At the r²SCAN level, Mo_V (8-fold site) in hexagonal V5Si3 [P63/mcm, no. 193] (1 out of 20) shows a near-Fermi-level density of states (DOS, window half-width ≈ 0.4 eV) of 0.721 states/eV per atom, a spin polarization around the Fermi energy of 12.13 % and a maximum local spin moment of 0.799 μ_B.
According to PBE, Lu3ScAu4Sn4 [P-43m] has an aggregate shear-wave velocity VS of 1.998 km s⁻¹ and a Debye temperature ΘD from the average sound velocity of 229.4 K.
At the PBE+D4 level, monoclinic CsRbNa2H4O4 [Cm, no. 8] (remark: doubtful: the cell and its end members may not have kept one structure) shows a RbNaH2O2–CsNaH2O2 mixing energy (Pm endmembers as reference) of 1.041 meV/atom.
According to PBE, Nb_Ta (q = 0) in trigonal TaNbWP3 [P3m1, no. 156] (24 atoms per supercell) has a mean outward NN displacement Δr around the defect of -0.001 Å and a maximum host-atom displacement of 0.004 Å.
According to PBE, rhombohedral Mg2SnSiO6 [R3, no. 146] has a bulk modulus K of 157 GPa.
According to r²SCAN0, monoclinic Ge3Si3N8 [Pm, no. 6] has a calculated Eg of 5.98 eV.
At the r²SCAN level, Ta_Mo in tetragonal Sr2ZnMoO6 [I4/m, no. 87] (1 out of 4) shows a lattice parameter along the a axis of 5.568 Å, a lattice constant c of 8.029 Å, a ⟨dNN⟩ (dopant site, 6-fold coordination) of 1.977 Å and a relative change in volume per atom of 0.319 %.
At the PBE level, the (11-20) surface of trigonal PdTeSe [P3m1, no. 156] (4.0 Å thick film) shows an average nearest-neighbour interatomic distance of 2.537 Å, a vertical distance between the film's topmost and bottommost nuclei of 2.700 Å and a minimum distance between any two atoms of 2.530 Å.